Calculated properties

compound & space group & method & calculated band gap E_g [eV] \\
\hline
InGa2N3 & Cmc21 & HSE06 & 2.15 \\